DFT results

formula	system	method	remark	XPS chemical shift of Hf 4f7/2 from the substrate component [eV]
pristine monoclinic HfO2(-111)	surface Hf atom (bonded to 6 O, and to Cl of the adsorbate; 1.3 Å below the adsorbate-free surface's top heavy atom; one of 2 alike) beside reacted SiH3Cl (split into SiH3 (on O) and Cl (on Hf)), areal coverage of 0.76 per square nanometer	PBEsol ΔSCF on r2SCAN+rVV10 geometries	its lab check passed, but had no case like this; other products may be lower; less sure for a transition metal in a compound	0.14